Simulation summary

When TlWSbO6 (Ima2) is calculated with at 0 K, r²SCAN, the largest linear electro-optic coefficient at constant strain is 7.78 pm/V, the max. n³r^S/ε (ε parallel to the field) is 4.12 pm/V and the clamped n³r along the optimal direction is 69.9 pm/V.
We ran at 0 K, r²SCAN on Pb2WO5 (Cc) and found that its largest linear electro-optic coefficient at constant strain is 12.54 pm/V, its maximum clamped electro-optic figure of merit n³r is 208.6 pm/V and its clamped n³r/ε in the optimal direction (ε parallel to the applied field) is 3.36 pm/V.
We ran at 0 K, r²SCAN on LaSnO2Cl (I4mm) and found that its largest linear electro-optic coefficient at constant strain is 5.80 pm/V, its maximum clamped electro-optic figure of merit n³r is 58.2 pm/V and its max. n³r^S/ε (ε parallel to the field) is 6.28 pm/V.
We ran at 0 K, r²SCAN+rVV10 on Zn4SbPI2 (Pc) and found that its largest linear electro-optic coefficient at constant strain is 8.07 pm/V, its clamped n³r along the optimal direction is 150.6 pm/V and its max. n³r^S/ε (ε parallel to the field) is 11.90 pm/V.
We ran at 0 K, the Pockels tensor on wadeite-type K2TiSi3O9 and found that its largest linear electro-optic coefficient at constant strain is 0.00 pm/V, its max. n³r^S/ε (ε parallel to the field) is 0.00 pm/V and its clamped n³r along the optimal direction is 0.0 pm/V.
When Na2ZnSnS4 (I-4) is calculated with at 0 K, r²SCAN, the largest linear electro-optic coefficient at constant strain is 3.13 pm/V, the maximum clamped electro-optic figure of merit n³r is 28.2 pm/V and the clamped n³r/ε in the optimal direction (ε parallel to the applied field) is 3.86 pm/V.
We ran at 0 K, r²SCAN+rVV10 on Rb2MgGeBr6 (P21) and found that its largest linear electro-optic coefficient at constant strain is 37.95 pm/V, its clamped n³r along the optimal direction is 305.1 pm/V and its max. n³r^S/ε (ε parallel to the field) is 21.21 pm/V.
We ran at 0 K, r²SCAN on NbOCl3 (niobium oxide trichloride) (Pna21) and found that its largest linear electro-optic coefficient at constant strain is 36.54 pm/V, its maximum clamped electro-optic figure of merit n³r is 279.4 pm/V and its clamped n³r/ε in the optimal direction (ε parallel to the applied field) is 24.84 pm/V.
When h-yttrium indate is calculated with at 0 K, r²SCAN, the largest linear electro-optic coefficient at constant strain is 1.28 pm/V, the clamped n³r along the optimal direction is 10.7 pm/V and the max. n³r^S/ε (ε parallel to the field) is 0.86 pm/V.
When BaNbO2N (P31) is calculated with at 0 K, r²SCAN, the largest linear electro-optic coefficient at constant strain is 32.43 pm/V, the maximum clamped electro-optic figure of merit n³r is 502.9 pm/V and the clamped n³r/ε in the optimal direction (ε parallel to the applied field) is 13.57 pm/V.
We ran at 0 K, r²SCAN on Li2PO2N (Cmc21) and found that its largest linear electro-optic coefficient at constant strain is 0.50 pm/V, its clamped n³r along the optimal direction is 2.7 pm/V and its max. n³r^S/ε (ε parallel to the field) is 0.35 pm/V.
We ran at 0 K, r²SCAN on Mg5TaO3N3 (P1) and found that its largest linear electro-optic coefficient at constant strain is 120.69 pm/V, its maximum clamped electro-optic figure of merit n³r is 1691.1 pm/V and its max. n³r^S/ε (ε parallel to the field) is 23.59 pm/V.
When Ba(N3)2 (barium diazide) (I422) is calculated with at 0 K, r²SCAN, the largest linear electro-optic coefficient at constant strain is 0.00 pm/V, the clamped n³r along the optimal direction is 0.0 pm/V and the max. n³r^S/ε (ε parallel to the field) is 0.00 pm/V.
When AgInSiSe4 (I-4) is calculated with at 0 K, r²SCAN, the largest linear electro-optic coefficient at constant strain is 6.88 pm/V, the maximum clamped electro-optic figure of merit n³r is 113.7 pm/V and the clamped n³r/ε in the optimal direction (ε parallel to the applied field) is 11.78 pm/V.
We ran at 0 K, r²SCAN on NaBiF4 (sodium bismuth tetrafluoride) (P3) and found that its largest linear electro-optic coefficient at constant strain is 3.38 pm/V, its clamped n³r along the optimal direction is 17.1 pm/V and its max. n³r^S/ε (ε parallel to the field) is 0.55 pm/V.
When CsCN3H4 (Pnma) is calculated with at 0 K, the Pockels tensor, the largest linear electro-optic coefficient at constant strain is 0.00 pm/V, the max. n³r^S/ε (ε parallel to the field) is 0.00 pm/V and the clamped n³r along the optimal direction is 0.0 pm/V.
We ran at 0 K, r²SCAN on NaHS (sodium sulfhydrate) (R3m) and found that its largest linear electro-optic coefficient at constant strain is 3.11 pm/V, its maximum clamped electro-optic figure of merit n³r is 17.3 pm/V and its clamped n³r/ε in the optimal direction (ε parallel to the applied field) is 2.57 pm/V.
When brownmillerite-type C2A is calculated with at 0 K, r²SCAN, the largest linear electro-optic coefficient at constant strain is 1.11 pm/V, the clamped n³r along the optimal direction is 6.3 pm/V and the max. n³r^S/ε (ε parallel to the field) is 0.44 pm/V.
When CsAu(OH)2 (P1) is calculated with at 0 K, r²SCAN, the largest linear electro-optic coefficient at constant strain is 3.03 pm/V, the maximum clamped electro-optic figure of merit n³r is 16.1 pm/V and the clamped n³r/ε in the optimal direction (ε parallel to the applied field) is 2.25 pm/V.
When KAlMo2O8 (potassium aluminium molybdate) (P-3m1) is calculated with at 0 K, the Pockels tensor, the largest linear electro-optic coefficient at constant strain is 0.00 pm/V, the max. n³r^S/ε (ε parallel to the field) is 0.00 pm/V and the clamped n³r along the optimal direction is 0.0 pm/V.
When chalcopyrite-type LiPN2 is calculated with at 0 K, r²SCAN, the largest linear electro-optic coefficient at constant strain is 0.81 pm/V, the clamped n³r/ε in the optimal direction (ε parallel to the applied field) is 0.81 pm/V and the maximum clamped electro-optic figure of merit n³r is 6.5 pm/V.
When CsGeF3 (R3m) is calculated with at 0 K, r²SCAN, the largest linear electro-optic coefficient at constant strain is 2.65 pm/V, the maximum clamped electro-optic figure of merit n³r is 10.2 pm/V and the clamped n³r/ε in the optimal direction (ε parallel to the applied field) is 0.94 pm/V.
When Cs2AlH5 (P4/mmm) is calculated with at 0 K, the Pockels tensor, the largest linear electro-optic coefficient at constant strain is 0.00 pm/V, the clamped n³r/ε in the optimal direction (ε parallel to the applied field) is 0.00 pm/V and the maximum clamped electro-optic figure of merit n³r is 0.00 pm/V.
We ran at 0 K, PBEsol on Rb2(NO3)Cl (R3m) and found that its largest linear electro-optic coefficient at constant strain is 3.60 pm/V, its maximum clamped electro-optic figure of merit n³r is 12.8 pm/V and its max. n³r^S/ε (ε parallel to the field) is 1.96 pm/V.
When Cs3(CO3)F (R-3c) is calculated with at 0 K, the Pockels tensor, the largest linear electro-optic coefficient at constant strain is 0.00 pm/V, the max. n³r^S/ε (ε parallel to the field) is 0.00 pm/V and the clamped n³r along the optimal direction is 0.0 pm/V.
We ran at 0 K, r²SCAN+rVV10 on GeS (germanium(II) sulfide) (P213) and found that its largest linear electro-optic coefficient at constant strain is 0.36 pm/V, its clamped n³r along the optimal direction is 10.5 pm/V and its max. n³r^S/ε (ε parallel to the field) is 0.67 pm/V.
We ran at 0 K, r²SCAN+rVV10 on RbLiMg2Te3 (P3m1) and found that its largest linear electro-optic coefficient at constant strain is 0.83 pm/V, its clamped n³r along the optimal direction is 8.2 pm/V and its max. n³r^S/ε (ε parallel to the field) is 0.87 pm/V.
We ran at 0 K, the Pockels tensor on AgAu3O6 (I41/a) and found that its largest linear electro-optic coefficient at constant strain is 0.00 pm/V, its clamped n³r/ε in the optimal direction (ε parallel to the applied field) is 0.00 pm/V and its maximum clamped electro-optic figure of merit n³r is 0.00 pm/V.
We ran at 0 K, r²SCAN on diboron trioxide-II and found that its largest linear electro-optic coefficient at constant strain is 0.42 pm/V, its max. n³r^S/ε (ε parallel to the field) is 0.34 pm/V and its clamped n³r along the optimal direction is 2.1 pm/V.
We ran at 0 K, r²SCAN on KCaIrH6 (F-43m) and found that its largest linear electro-optic coefficient at constant strain is 6.96 pm/V, its clamped n³r along the optimal direction is 45.3 pm/V and its max. n³r^S/ε (ε parallel to the field) is 4.83 pm/V.
When KGeH3 (germylpotassium) (Cm) is calculated with at 0 K, r²SCAN+rVV10, the largest linear electro-optic coefficient at constant strain is 4.82 pm/V, the clamped n³r along the optimal direction is 28.8 pm/V and the max. n³r^S/ε (ε parallel to the field) is 5.50 pm/V.
When Ba(IO3)2 (barium iodate) (R3) is calculated with at 0 K, r²SCAN, the largest linear electro-optic coefficient at constant strain is 9.84 pm/V, the maximum clamped electro-optic figure of merit n³r is 59.1 pm/V and the clamped n³r/ε in the optimal direction (ε parallel to the applied field) is 6.46 pm/V.